When hexagonal ThRhP in P63/mmc is calculated with r2SCAN meta-GGA, the Rh–P nearest-neighbor distance is 2.42 Å and the Th–Rh nearest-neighbor distance is 3.10 Å.
We ran r2SCAN+U+rVV10 on trigonal Fr3MoCl6 in P-31c and found that its average partial charge on francium by Bader partitioning is 0.89 e, its average partial charge on molybdenum by Bader partitioning is 1.76 e and its average partial charge on chlorine by Bader partitioning is -0.74 e.
We ran r2SCAN meta-GGA on tetragonal Pd5SnTe in P4/mmm and found that its C11 is 174 GPa, its C12 is 100 GPa, its C13 is 130 GPa, its C33 is 152 GPa, its C44 is 54.5 GPa and its C66 is 9.0 GPa.
We ran r2SCAN meta-GGA on tetragonal TaNb14Al in P4/mmm (remark: metallic, and in good metals electrons carry most of the heat) and found that its ratio of bulk modulus to shear modulus is 4.83, its P-wave velocity VP is 5.02 km/s, its transverse elastic wave velocity vt is 2.02 km/s, its Debye sound velocity vD is 2.29 km/s, its Debye temperature TD is 260 K and its lower limit of lattice thermal conductivity is 0.74 W/(m K).
When cubic GaAl3Sb4 in P-43m is calculated with GW (G0W0 from r2SCAN), the calculated band-gap energy is 1.28 eV.
We ran r2SCAN+rVV10 shifted to the HSE06 gap on triclinic C12H26Cl2N2O2 in P-1 and found that its direct absorption edge (α = 1 μm⁻¹) is 7.13 eV, its calculated excess of the optical onset over the energy gap is 0.05 eV, its direct absorption edge (α = 10 μm⁻¹) is 7.65 eV, its α_dir(589 nm) is 0.00 per μm and its theoretical maximum power conversion efficiency of a 0.5 μm thick solar cell from direct absorption is 0.0 %.
We ran r2SCAN + spin-orbit coupling on Rb2SnAs2S6 in P-3 and found that its hole-band spin splitting is 0.00 meV, its VB spin-splitting coefficient α is 0.00 eV Å, its SOC-induced conduction-band spin splitting is 0.00 meV and its conduction-band spin-splitting coefficient α is 0.00 eV Å.
We ran r2SCAN+rVV10 on trigonal Y2In2SeS3 in P3m1 and found that its linear pressure coefficient of Eg is -55.8 meV/GPa, its calculated hydrostatic deformation potential of the gap (dE_g/dlnV) is 2.54 eV and its bulk modulus is 45.5 GPa.
We ran r2SCAN+rVV10 on monoclinic Rb2Sc2USe6 in C2/m and found that its Sc–Se nearest-neighbor distance is 2.72 Å, its U–Se nearest-neighbor distance is 2.82 Å and its Rb–Se nearest-neighbor distance is 3.38 Å.
We ran r2SCAN meta-GGA on monoclinic TlAg2F6 in P21/c and found that its magnetization M is 0.11 μB per atom.
When C15 YPt2 is calculated with r2SCAN meta-GGA (remark: metallic, and in good metals electrons carry most of the heat), the ratio of bulk modulus to shear modulus is 2.22, the P-wave velocity VP is 4.48 km/s, the transverse elastic wave velocity vt is 2.38 km/s, the Debye sound velocity vD is 2.66 km/s, the Debye temperature TD is 298 K and the lower limit of lattice thermal conductivity is 0.73 W/(m K).
We ran r2SCAN+rVV10 on triclinic C15H11NOS2 in P-1 and found that its C–H nearest-neighbor distance is 1.08 Å, its C–O nearest-neighbor distance is 1.22 Å, its C–N nearest-neighbor distance is 1.30 Å, its C–C nearest-neighbor distance is 1.38 Å and its C–S nearest-neighbor distance is 1.72 Å.